| crystal | case | functional | remark | result |
|---|---|---|---|---|
| a-Si2N2O with coverages of 1.7 nm⁻² for NH2, 3.4 nm⁻² for OH and 3.4 nm⁻² for NH | etch step (*NH)(*O)Si(OH)2 + H2O(g) → (*O)Si(OH)3 + *NH2 (H2O breaking the Si-N back bond; once the site has reacted with 1 H2O), Si center with bond distances of 1.62, 1.63 and 1.66 Å to O and 1.71 Å to N before reaction, 1.71 Å bond cleaved, 1.18 nm² simulation cell | transition-state theory on rev-vdW-DF2//r2SCAN+rVV10 | r2SCAN+rVV10 missed its lab check on barriers; its edge-sharing tetrahedra may be unusually reactive; one patch of a glass that a learned potential made; one site of one small amorphous model; the surface is metastable, as it has a lower form | log₁₀ of the barrier-crossing rate (s⁻¹ per free site) from the gas phase at 250 °C and 1 Torr -10.4; log₁₀ of the barrier-crossing rate (s⁻¹ per free site) from the gas phase at 600 °C and 1 Torr -5.4; log base 10 of the per-second reaction rate constant of the adsorbed species at 25 °C -20.5; log base 10 of the per-second reaction rate constant of the adsorbed species at 250 °C -6.5; log base 10 of the per-second reaction rate constant of the adsorbed species at 600 °C 1.0 |
| a-In-Ga-O (cation ratio In:Ga = 1:1) | O atom (bonded to 2 In and 1 Ga; 3.81 Å from the defect) at interstitial H (charge -1; as H on metal; nearest metals Ga at 1.5 Å, Ga at 2.6 Å, Ga at 2.9 Å, In at 2.9 Å and Ga at 3.0 Å) | LAK on r2SCAN geometries | such values missed their lab check; a learned potential made the glass; usually not the lowest form at this charge; includes a lasting rearrangement of the glass | ¹⁷O quadrupole coupling C_Q (eQV_zz/h) -4.30 MHz |